Simulation summary

When monoclinic C2Co3O10Se2 [C2/m] is calculated with r2SCAN+U, the bulk modulus B0 is 73 GPa. We ran isotropic Eliashberg theory in r2SCAN on orthorhombic Ge2LaRh [Cmcm] and found that its Tc (isotropic Migdal–Eliashberg) is 1.8 K. When monoclinic Ga2O4Sr [P2_1/c] is calculated with r2SCANh (remark: without LO-TO splitting), the highest phonon wavenumber at q = 0 (without LO–TO splitting) is 787 1/cm. We ran r2SCAN+DMFT at 600 K with no U on the anions and a fixed double counting, paramagnetic, from the conductivity under 0.5 eV on monoclinic Co2Ge2NSr2 [C2/m] and found that its plasma energy ħω_p from σ1(ω) below 0.5 eV in dynamical mean-field theory is 3.55 eV. We ran r2SCAN on cubic CdNi4Yb(111) surface [F-43m] and found that its E_surf is 1.77 J/m^2. We ran Boltzmann equation in r2SCAN, with Cs's mass set to 39.1 on cubic CsO6Se2Y [Pa-3] (temperature: 300, mass of: Cs, mass: 39.1) and found that its κl,avg (300 K, BTE, r2SCAN, mass of one element modified) is 1.01 W m-1 K-1, its r2SCAN Boltzmann-transport lattice thermal conductivity κl along the best-conducting direction at room temperature after mass substitution on one element is 1.01 W m-1 K-1, its lattice thermal conductivity along the least conductive direction at room temperature (BTE, r2SCAN, one element's atomic mass modified) is 1.01 W m-1 K-1, its ratio of κph along the most conductive direction to that along the least conductive at room temperature with one element assigned a different mass (Boltzmann transport, r²SCAN meta-GGA) is 1.00, its mean phonon thermal conductivity of the isotopically pure crystal at room temperature from the Boltzmann transport equation in r2SCAN, with the mass of one element altered is 1.02 W m-1 K-1 and its mean phonon Γ/ω at room temperature (r2SCAN BTE, atomic mass of one species altered) is 4.35 %. When monoclinic Fe8Ga2Sn(201) surface [C2/m] is calculated with r2SCAN, the E_surf is 1.62 J/m^2. We ran r2SCAN on the (0001) surface of Mg2InSbO6 [R3] and found that its E_surf is 1.44 J/m^2. We ran r2SCAN on orthorhombic CdO3Zn2 [Cmc2_1] and found that its atomic volume is 13.1 Å^3/atom. We ran r2SCAN with independent particles and HSE06's gap, where absorption reaches 1 per μm on ilmenite-type MnGeO3 [R-3] (remark: by direct transitions alone, 0.56 eV above the indirect gap) and found that its photon energy at α = 1 × 10⁴ cm⁻¹ is 4.06 eV. When rhombohedral O3SiSr [R-3m] is calculated with r2SCAN, the magnetic moment is 0.00 μB per atom. We ran Meep, on r2SCAN with the gap of HSE06 on CsNiI3 [P63/mmc] and found that its wire-grid polarizer extinction ratio at 365 nm is 6.7 dB and its wire grid polarizer transmission (365 nm) is 77 %. When rhombohedral C2TaZr [R-3m] is calculated with linear response in PBEsol, with spin-orbit coupling, the electron-phonon coupling constant λ including spin-orbit coupling is 0.52. We ran AMSET without the carriers' screening of phonons (r2SCAN's bands fitted to HSE06's, with spin-orbit coupling) on tetragonal Ga2SSi [I-42d] and found that its POP share of the total hole scattering rate at 600 K (pure crystal) is 88 %, its ratio of the maximum p-type power factor along the best axis to the worst-axis power factor at the same carrier concentration (AMSET, 600 K) is 1.2, its doping-optimised p-type AMSET power factor along the most favourable axis at 600 K is 56.5 μW/(cm K²), its AMSET electrical conductivity at 600 K for a hole concentration of 10¹⁹ cm⁻³ is 29 S/cm and its AMSET-calculated mobility at 600 K for a hole concentration of 10¹⁹ cm⁻³ is 18 cm2/V·s. We ran r2SCAN on rhombohedral CrLu3Mg2S8 [R-3m] and found that its bulk modulus B0 is 72 GPa. We ran DD-r2SCANH with spin-orbit coupling on BiVO4 [Pbcn] and found that its Eg^dir − Eg (DD-r2SCANH) is 0.00 eV. We ran r2SCAN on tetragonal Ni2SbSr5 [I4/mcm] (remark: the magnetic order is undecided) and found that its maximum on-site magnetic moment is 0.05 μB, its saturation magnetization is 0.01 T and its abs(P(EF)) is 3 %. We ran r2SCAN on monoclinic ordered HfGe0.25Si0.75 [P2_1/m] and found that its density is 10.50 g/cm³, its energy relative to competing phases is 6 meV atom⁻¹, its cohesive energy (E_coh) is 6.23 eV atom⁻¹ and its electronic density of states at the Fermi level N(EF) is 0.18 per eV per atom. We ran phonons alone in PBEsol, with the spins held in order, at 300 K on cubic Ni24Pt5 [I-43m] and found that its phonon-limited electron mean free path at room temperature is 27.5 nm and its resistivity due to electron-phonon scattering at room temperature is 12.71 μΩ-cm. We ran r2SCAN on 2H-NbS2 and found that its reflectance difference between polarizations at 633 nm is 10 points. We ran r2SCAN on tetragonal AlCuTe2 [I-42d] (temperature: 300, carriers: electrons, doping: 19) and found that its longitudinal modulus CL as entered in AMSET is 92 GPa. When KO3 [I4/mcm] is calculated with r2SCAN, the density is 2.21 g/cm³, the energy relative to competing phases is 47 meV atom⁻¹ and the cohesive energy (E_coh) is 3.01 eV atom⁻¹. When GeTe (R3m) is measured, the formation enthalpy is -7.8 kcal/mol (298 K). When orthorhombic GeTe [Cmcm] is calculated with r2SCAN+D4, the formation energy is -0.02 eV atom⁻¹. Experiment gives BeO (P63mc) a band gap of 10.59 eV (ground-state structure, not zinc-blende; at Γ). We ran HSE06 on BeO [P42/mnm] and found that its computed band gap is 9.09 eV. When Pb3SiO8 [Immm] is calculated with r2SCAN, the density is 8.67 g/cm³, the energy relative to competing phases is 172 meV atom⁻¹ and the cohesive energy (E_coh) is 4.26 eV atom⁻¹. We ran PBEsol on tetragonal Ir3Si(112) surface [I4/mcm] and found that its E_surf is 2.97 J/m^2. When cubic O3PaTl [Pm-3m] is calculated with PBEsol, the bulk modulus B0 is 146 GPa. When tetragonal AlCaGdO4 [I4mm] is calculated with r2SCAN, the formation energy is -3.47 eV atom⁻¹. When monoclinic CaCu3Mn2O12Ru2 [C2/m] is calculated with PBEsol+DMFT at 600 K, paramagnetic, with an assumed rate for phonons, the DMFT-calculated specific electrical resistance at 600 K is 372 μΩ-cm and the thermopower at 600 K from DMFT is -9.2 μV/K. When Dy2V2O7 [Fd-3m] is calculated with r2SCAN, the density is 7.18 g/cm³, the energy relative to competing phases is 55 meV atom⁻¹ and the electronic density of states at the Fermi level N(EF) is 0.08 per eV per atom. When hexagonal ErInPd [P-62m] is calculated with r2SCAN, the bulk modulus B0 is 100 GPa. When monoclinic Ag2S5Sr2Zr [C2/m] is calculated with r2SCAN, the density is 4.73 g/cm³, the energy relative to competing phases is 13 meV atom⁻¹ and the cohesive energy (E_coh) is 4.54 eV atom⁻¹.